Simulation summary

H-terminated Si(111) with one H per top-layer Si atom, etch step (*Si)3SiH + HBr(g) → (*Si)3SiBr + H2(g) (HBr replacing H), in-plane supercell area: 1.15 nm2 | r²SCAN+rVV10 (remark: this method missed its lab check on barriers) | E(TS) − E(adsorbed state) 1.19 eV | TS energy relative to separated reactants 1.06 eV | reverse activation barrier relative to the adsorbed products 2.05 eV | overall barrier height with desorption, max(Ej − Ei) for state j after state i 1.19 eV
isolated GaN(0001) slab of 6 cation planes built from the P6_3mc wurtzite phase, 2×2 cell (35 Å²), adsorbed ion pairs at 3 per cell, Cl⁻ on the positive face, H⁺ on the negative face | LDA on r²SCAN+rVV10 geometries (remark: not checked against measurements; sensitive to the arrangement of H) | vacuum level step across the film (positive-polarization side minus negative-polarization side) 3.57 eV
β-Si₃N₄(0001) covered with NH₂ (6.0 nm⁻²) and NH (6.0 nm⁻²), band of the bend of NH bonded to two Si (one mode per cell) at the reacting site after the step N-H* + Hf(OMe)4 → N-Hf(OMe)3* + MeOH, slab model with a cell area of 1.5 nm² | PBEsol (remark: not checked against measurements; the product may have lower forms; rough, from few k-points) | absolute IR intensity A per cell (E ∥ surface, both directions summed) 160 km/mol
SiC (space group P63mc), P on Si's site at the triple Shockley stacking fault (5,3) on (0001), 4H polytype, Zhdanov numbers counted towards the Si face, charge +1 | PBEsol on rescaled r²SCAN geometries (VASP) (remark: not checked against measurements; uncertain by about 0.01 eV from the potential step across the fault) | energy change on moving the guest from a bulk cubic site on its lower-energy side of the polar fault to the site nearest the fault plane (negative if bound) 0.162 eV | energy change on moving the guest from a bulk cubic site on its lower-energy side of the polar fault to the lowest-energy site near the fault (negative if bound) 0.096 eV